Computed values

Ge (space group Fd-3m), cleavage through a sheet of Si on Ge sites in the (100) plane, 1.55 Si per nm² or 1 per 4 primitive cells of the plane, neutral cell, cut between atomic planes 1.42 Å apart by r2SCAN (remark: on a k-mesh that may miss the band edges) → computed bandgap at a rigid opening displacement of 2.2 Å 0.00 eV
monoclinic ZrO2 (space group P21/c), interstitial Pt, in the lowest form on its migration path by HSE06 (remark: a rival form or path lies close; not checked against measurements) → lowest principal elastic dipole moment at charge +2 and E_F = E_v (positive sign: defect expands the lattice) 8.9 eV, elastic dipole tensor, middle principal component, q = +2, E_F at VBM, positive if the defect expands the lattice 16.8 eV, P_1 in the +2 charge state for E_F = E_v (elastic dipole principal values ordered P_1 ≥ P_2 ≥ P_3, positive for dilatation of the crystal) 20.0 eV
gaseous MgI2, name: magnesium diiodide by binary-encounter-Bethe (BEB) theory on G0W0 levels//ωB97X-D3(BJ) (remark: not checked against measurements) → total electron ionization cross section at 12 eV 1.79 Å², total electron ionization cross section at 15 eV 4.91 Å², total electron ionization cross section at 20 eV 8.57 Å², total electron ionization cross section at 30 eV 12.4 Å², total electron ionization cross section at 50 eV 14.1 Å², total electron ionization cross section at 70 eV 13.5 Å²
In-Zn-O in the amorphous phase (In:Zn at. ratio 1:1), In atom (bonded to 6 O; 3.43 Å from the defect) at interstitial H (charge -1; as H on metal; nearest metals Zn at 1.7 Å, Zn at 1.7 Å, Zn at 2.1 Å, In at 3.4 Å and Zn at 3.5 Å) by HSE06 on r2SCAN geometries (remark: such values missed their lab check, which had only other elements; a learned potential made the glass; usually not the lowest form at this charge; includes a lasting rearrangement of the glass) → ¹¹⁵In quadrupole coupling C_Q (eQV_zz/h) 241 MHz
amorphous In-Ga oxide (In:Ga = 1:5), In atom (bonded to 5 O; 3.84 Å from the defect) at an O vacancy (charge +2; the missing O was bonded to 3 Ga; nearest metals Ga at 1.7 Å, Ga at 2.1 Å, Ga at 2.2 Å, Ga at 2.5 Å and Ga at 3.3 Å) by LAK on r2SCAN geometries (remark: such values missed their lab check, which had only other elements; a learned potential made the glass) → ¹¹⁵In quadrupole coupling C_Q (eQV_zz/h) -262 MHz
an O vacancy with added H near the interface of Al2O3 on GaN(0001), 1.1 Å into the amorphous Al2O3 from interface 1, the Ga face, (0001), of GaN against Al2O3 by HISS (remark: one site in one model; the passivant doesn't stay bonded at the defect; includes a wider rearrangement of the stack; the same calculation in HSE06 missed its lab check) → +3/+1 CTL relative to the GaN VBM 1.72 eV
perovskite PbTiO3, (110) film at 0% biaxial strain, space group P1, pseudocubic axes a ≤ b by PBEsol on r2SCAN+rVV10 geometries (remark: not checked against measurements) → mean Born dynamical charge of oxygen in the a direction -3.37 e, bb component of the Born effective charge tensor averaged over O sites -2.97 e, Born effective charge along c averaged over all O ions -3.22 e
aqueous cleavage of the Si-O bond of the silicon oxynitride cluster model Si(NH2)3-OSiH3 by HF with H3PO4, extra explicit H2O: 3, etchant: 1 mol/L, preassociated, mechanism: associative by LC-ωPBE-D3(BJ)/SMD//B3LYP-D4 (remark: this method missed its lab check; the change with temperature is unreliable; probably overstates the barrier, as another protonated group would leave first; a deeper minimum may come first, from which it would be higher) → log10 of the reaction rate per bond in 1/s from the Eyring equation at 80 °C with the preassociated etchant complex at 1 M -2.3, log10 of the reaction rate per bond in 1/s from the Eyring equation at 160 °C with the preassociated etchant complex at 1 M 0.5
the reaction Rh(EtCp)(chd)* → Rh(cyclo[CH2CHCHCHCHCH])(EtCp)* + H* on Rh(211) precovered with 11.2 H per nm², 1.78 nm² cell, chd: 1,3-cyclohexadiene by optB88-vdW//rev-vdW-DF2 (remark: the same calculation in rev-vdW-DF2 missed its lab check on clean surfaces' barriers; the barrier may be far too high, as the path may not begin at the reactant's lowest pose; only an estimate, as no saddle converged; further bonds break past the saddle) → E_a from the adsorbed reactant 0.99 eV, transition-state energy relative to the gas-phase reactant -1.71 eV
Nb(110) with a terrace F coverage of 0.8 nm⁻², etch step *NbF4 + *F → NbF5(g) (the Nb is an adatom, and takes F from the terrace), in-plane supercell area: 1.23 nm2 by r2SCAN+rVV10 → interatomic Nb-F distance in the activated complex (bond made by the reaction) 2.61 Å, lower bound on the imaginary-mode wavenumber of the transition state 58 cm⁻¹
BiSbTe3 (space group P2/m), Re on Bi's site, an ordered alloy by r2SCAN+rVV10 (remark: the spin is unsure) → unpaired electron number in the q = +1 state 3, unpaired electron number in the q = 0 state 2, unpaired electron number in the q = -1 state 1, on-site magnetic moment of Re in the +1 charge state, integrated over the PAW sphere 2.03 Bohr magnetons, on-site magnetic moment of Re in the 0 charge state, integrated over the PAW sphere 1.48 Bohr magnetons, on-site magnetic moment of Re in the -1 charge state, integrated over the PAW sphere 0.88 Bohr magnetons
orthorhombic TiSi (space group Pnma), Ar in an interstitial position, lowest-energy site, Ar coordinated by 3 Ti and 1 Si, host Si atoms pushed off their lattice sites, referenced to Ar gas by PBEsol on rescaled r2SCAN geometries (remark: not checked against measurements; the small cell strains the interstitial, raising its energy) → heat of solution without zero-point correction 9.81 eV, E_sol incl. r2SCAN ZPE 9.86 eV
N adsorbed on Mo(100), N coverage 1.3 atoms/nm², lowest-energy site by rev-vdW-DF2 (remark: this method missed its lab check on pure metals; run without spin, though it may be magnetic) → N adsorbate formation energy relative to NH3(g) less 3/2 H2(g) (negative means exothermic) -1.61 eV
the aqueous oxidation of the Si-Si bond of SiHF2-SiH3 (a cluster model of silicon) by H2O2 with HF, 3 further explicit waters, etchant at 1 mol/L, its parts already together, multistep oxidation by LC-ωPBE-D3(BJ)/SMD//B3LYP-D4 (remark: this method missed its lab check; the change with temperature is unreliable) → log10 of the reaction rate per bond in 1/s from the Eyring equation at 80 °C with the preassociated etchant complex at 1 M 0.4
inward S diffusion at the ε-TaN(10-11) surface with N termination, 1.2 S atoms/nm² coverage, out of the favoured surface site into the favoured site 2.15 to 4.3 Å below the surface by RPBE on rescaled rev-vdW-DF2 geometries (remark: not checked against measurements; the saddle leads to a state with a displaced host atom) → overall activation energy (no ZPE) 9.53 eV
alpha-Al2O3 (space group R-3c), Y on Al's site next to Y on Al's site, charge 0, atom: Y with 7 O at 2.06 to 3.04 Å, part of the defect by r2SCAN ΔSCF (remark: such values missed their lab check, which had only other elements) → ΔE_B(Y 3d) relative to Y_Al (q = 0) -0.03 eV, initial-state component of the Y 3d XPS chemical shift, referenced to yttrium substituting for aluminum in the 0 charge state -0.01 eV, final-state contribution to the Y 3d core-level shift relative to Y on the Al site in charge state 0 -0.02 eV